Computed values

* tetragonal MoSi2 (I4/mmm, No. 139), O_i diffusion, highest saddle point for diffusion in the (001) plane, O coordinated by 2 Si and 1 Mo: r²SCAN shortest O-Si distance 1.68 Å, shortest O-Mo distance 2.04 Å, distance of O from the nearest ideal Si site 1.29 Å, length of O's hop 1.45 Å